Formula; Symmetry; System; Theory; Result
InRu2Pa; Fm-3m; biaxially strained by -0.8% in the (001) plane; PET-MAD-S 1.6 (machine-learned potential); "strain energy 0.822 meV per atom; average in-plane stress (σxx + σyy)/2 (tensile > 0) -0.927 GPa"
Ga6Zn6Cr; C2/m; -; DFT (r2SCAN); ⟨d⟩ from the Cr site to its 12 NNs 2.705 Å